{"compound": "DyCo₂B₂", "space_group": "I4/mmm", "method": "DFT-r2SCAN", "heat of formation [eV per atom]": -0.5}
{"compound": "Cu2Al6O5(BO3)4", "space_group": "Cm", "method": "r2SCAN+U", "heat of formation [eV per atom]": -2.8}
{"compound": "Ag₃Zn₁₂Ga", "space_group": "P4/mmm", "method": "DFT-r2SCAN", "heat of formation [eV per atom]": 0.0}
{"compound": "Mg₃AgGa₄", "space_group": "Immm", "method": "DFT-r2SCAN", "heat of formation [eV per atom]": -0.1}
{"compound": "Sc₅Pt₄Si₆", "space_group": "Immm", "method": "DFT-r2SCAN", "heat of formation [eV per atom]": -1.2}
{"compound": "AcHF₄", "space_group": "Cmcm", "method": "DFT-r2SCAN", "heat of formation [eV per atom]": -3.6}
{"compound": "Sc3HfNi8", "space_group": "R3m", "method": "DFT-r2SCAN", "heat of formation [eV per atom]": -0.5}
{"compound": "KHf(CO₃)(PO₄)", "space_group": "P2₁", "method": "DFT-r2SCAN", "heat of formation [eV per atom]": -2.6}
{"compound": "Au₆GaSb₂", "space_group": "C2/m", "method": "DFT-r2SCAN", "heat of formation [eV per atom]": 0.0}
{"compound": "K₂Na₃LiI₆", "space_group": "C2/m", "method": "r2SCAN+rVV10", "heat of formation [eV per atom]": -1.5}
{"compound": "CaMg₄Pt₂", "space_group": "P4₂/mnm", "method": "DFT-r2SCAN", "heat of formation [eV per atom]": -0.7}
{"compound": "CuPaSn₂S₅", "space_group": "Cmc2₁", "method": "r2SCAN+rVV10", "heat of formation [eV per atom]": -1.0}
{"compound": "NaBaAs₂", "space_group": "Pnma", "method": "r2SCAN+rVV10", "heat of formation [eV per atom]": -0.9}
{"compound": "La₁₂Co₅Bi", "space_group": "Immm", "method": "DFT-r2SCAN", "heat of formation [eV per atom]": -0.1}
{"compound": "Sr2Pt4Zn3Al", "space_group": "P-4m2", "method": "DFT-r2SCAN", "heat of formation [eV per atom]": -0.8}
{"compound": "Ac₄CoBr₅", "space_group": "Immm", "method": "r2SCAN+rVV10", "heat of formation [eV per atom]": -1.6}
{"compound": "Na₂ThPuSe₄", "space_group": "P2/m", "method": "r2SCAN+rVV10", "heat of formation [eV per atom]": -1.8}
{"compound": "AgBiGe2O6", "space_group": "C2/c", "method": "DFT-r2SCAN", "heat of formation [eV per atom]": -1.4}
{"compound": "Rb₃Sb₂I₆Cl₃", "space_group": "P3̄m1", "method": "r2SCAN+rVV10", "heat of formation [eV per atom]": -1.2}
{"compound": "NaY2PaSe6", "space_group": "R3", "method": "r2SCAN+rVV10", "heat of formation [eV per atom]": -1.8}
{"compound": "Li₂Mg₂PdAuGa₂", "space_group": "P4̄m2", "method": "DFT-r2SCAN", "heat of formation [eV per atom]": -0.5}
{"compound": "Pt6InAs", "space_group": "P4/mmm", "method": "DFT-r2SCAN", "heat of formation [eV per atom]": -0.2}
{"compound": "Pt₂RhIn", "space_group": "I4̄m2", "method": "DFT-r2SCAN", "heat of formation [eV per atom]": -0.3}
{"compound": "BaIrB", "space_group": "P4/nmm", "method": "r2SCAN+rVV10", "heat of formation [eV per atom]": -0.5}